Computed values

formula & system & theory & remark & O K-edge absorption cross section at the 1st of 3 peaks [Mb] & σ_abs at O K-edge peak 2 of 3 [Mb] & O K-edge XANES peak cross-section (peak 3 of 3) [Mb] \\
\hline
low-density non-crystalline InGaZnO4 (mass density 5.24 g/cm³) & O atom (neighbours Zn at 1.86 Å (which has 4 O), Zn at 1.91 Å (4 O), In at 2.11 Å (5 O)), defect-free, melt-quenched sample 3, broadened by 1 eV, energy scale aligned to the experimental peak of ZnO & LAK with a full core hole on r2SCAN geometries & not checked against measurements; a learned potential made the glass & 0.87 & 0.92 & 0.48 \\